DFT results

Q: What does PBE+D3(BJ) give for the (110) surface of In2PAs (space group I-42d) (8.5 Å film)?
A: The ionization potential (IP) is 5.00 eV.

Experiment gives MnAlGe (P4/nmm) a saturation moment per atom of 0.567 μB (Cu2Sb type, spontaneous moment).
Q: What does r²SCAN give for C38-type manganese aluminum germanide?
A: The magnetic moment is 0.74 μB/atom.